Calculations on the (100) surface of Cs2OsCl5Br (I4mm) (14.6 Å film) with HSE12s yield a magnetic moment of 0.22 μB/atom. Calculations on a (100) slab of NiRh3B2 (No. 12) (16.4 Å thick film) with r2SCAN+rVV10 yield an electron work function of 4.89 eV. With TM, we obtain for a (111) slab of vacancy-ordered double perovskite rubidium hafnium chloride (11.7 Å thick film) a calculated direct band gap of 4.343 eV. With HSE06+D3, we obtain for Ca6S2OCl6 (No. 162) a mean atomic volume of 24.7 Å3/atom. Calculations on Al substituting for Cu (4-fold site) in alpha-Cu3V2O8 (P-1) (1 in 6) with vdW-DF-C09 yield a total magnetization of the cell of 2 μ_B and a largest local magnetic moment (spin contribution) of 0.438 μ_B. Calculations on a (10-10) slab of Mn2Ge (No. 194) (3.6 Å thick film) with HISS (remark: doubtful: it includes the strain energy of another functional's geometry) yield a γ_surf of 0.32 J/m^2. Calculations on Sn substituting for V in MgCo2V2O8 (C2/m) (1 in 4) with DFT-HSE06 (remark: doubtful) yield a calculated largest energy gap near the Fermi level of 1.354 eV. Calculations on AlPtLaSi2 (No. 107) with DFT-PBEsol yield a second-order elastic constant C33 of 203.4 GPa, a second-order elastic constant C44 of 66.53 GPa, a Poisson's ratio (Hill) of 0.297, a longitudinal wave velocity of the polycrystalline aggregate of 5.076 km s⁻¹, a vt (polycrystal) of 2.729 km s⁻¹ and a θD from the mean sound velocity of 341.9 K.